formula, symmetry, system, functional, remark, result
TiCoPtAl, P4mm, -, PBEsol, -, average DOS within approximately ±0.2 eV of the Fermi level 0.841 states/eV per atom; mean Fermi velocity ⟨v_F⟩ 2.912 10⁵ m/s; Voigt–Reuss–Hill shear modulus 34.06 GPa; VRH Young's modulus 96.60 GPa; elastic stiffness c11 211.7 GPa; elastic stiffness c12 206.8 GPa
TlIn2, "P6/mmm, #191", -, PBE+SOC, doubtful, average DOS within approximately ±0.2 eV of the Fermi level 0.509 states/eV per atom; mean Fermi velocity ⟨v_F⟩ 9.541 10⁵ m/s
FeCoB2, "Amm2, #38", -, rSCAN, -, average DOS within approximately ±0.2 eV of the Fermi level 0.554 states/eV per atom; mean Fermi velocity ⟨v_F⟩ 2.166 10⁵ m/s; degree of spin polarisation around E_F -27.23 %; largest local spin magnetic moment μ_spin 1.503 Bohr magnetons
ZrMoN2, "P4/mmm, #123", -, RPBE, -, average DOS within approximately ±0.2 eV of the Fermi level 0.666 states/eV per atom; mean Fermi velocity ⟨v_F⟩ 4.779 10⁵ m/s
BeGeSb2, "P3m1, #156", -, PBE, -, average DOS within approximately ±0.2 eV of the Fermi level 0.153 states/eV per atom; mean Fermi velocity ⟨v_F⟩ 4.874 10⁵ m/s
VCr3Si4, "R3, #146", +0.8% biaxial strain in the (0001) plane, PBEsol, -, average DOS within approximately ±0.2 eV of the Fermi level 0.918 states/eV per atom; E_strain 1.952 meV/atom; average in-plane stress (tensile positive) 3.144 GPa
TiReS2Se2, P-6m2, on the lattice of WReS2Se2, PBE+D3(BJ), -, average DOS within approximately ±0.2 eV of the Fermi level 0.654 states/eV per atom; largest local spin magnetic moment μ_spin 0.001 Bohr magnetons
FeCo5, "P-3m1, #164", -, WC, -, average DOS within approximately ±0.2 eV of the Fermi level 1.109 states/eV per atom; degree of spin polarisation around E_F -66.27 %; largest local spin magnetic moment μ_spin 2.421 Bohr magnetons